First-principles data

Q: What does DFT (LDA) give for a parallel bilayer of Bi2Se3 on InSe sliding from AbbA BcAbC to AbbA CaBcA stacking (sites lettered from the bottom, anions in capitals, strained to a common lattice) (remark: not checked against measurements; the LDA lacks long-range dispersion)?
A: The interlayer binding energy (in AbbA CaBcA stacking) is 12.66 meV/Å².

Q: What does LAK with a full core hole on r2SCAN geometries give for an O atom (neighbours Zn at 1.92 Å (which has 4 O), In at 2.07 Å (5 O), In at 2.20 Å (6 O)) in amorphous InGaZnO$_{4}$ cooled from the melt at 270 K/ps (quenched structure 1, no defects, broadening of 1 eV, energy axis shifted so the ZnO peak matches experiment) (remark: not checked against measurements; a learned potential made the glass)?
A: The peak cross-section of the O K-edge absorption (1st of 2 peaks) is 1.07 Mb and the peak cross-section of the O K-edge absorption (2nd of 2 peaks) is 0.60 Mb.